DFT results

Calculations on BaCa3Se4 [Cmmm] with TM yield a calculated smallest direct gap of 2.024 eV.
With hybrid DFT (HSE06), we obtain for Mg3CdO2S2 [C2] a calculated smallest direct gap of 3.062 eV.